formula & symmetry & system & theory & result & expt. \\
\hline
RbCdAs & P4/nmm & - & r2SCAN+rVV10 & mean atomic volume 28.8 Å³ per atom & - \\
ordered Ge0.8Si0.2 & I41/a & start: r²SCAN & GW (G0W0 from r2SCAN) & calculated electronic band gap 1.13 eV & Ge0.8Si0.2 (alloy, Fd-3m): band gap 0.86 eV (single crystal) \\
LiSbS2 & Fdd2 & - & DFT (r2SCAN) & magnetization M 0.00 μB per atom & - \\
La2(CN2)F4 & R-3m & - & DFT (r2SCAN) & frequency of the highest optical mode at q = 0 neglecting LO–TO splitting 2097 cm-1; position of the strongest Raman peak between 120 and 400 cm⁻¹ 168 cm-1; Raman scattering efficiency of the strongest peak in the 120–400 cm⁻¹ range 411.5 10⁻⁹ per cm and steradian; total Raman efficiency S_tot in the 120–400 cm⁻¹ window without LO lines 517.8 10⁻⁹ per cm and steradian; fraction of the full spectrum's integrated Raman intensity due to the strongest line from 120 to 400 cm⁻¹ 58 % & - \\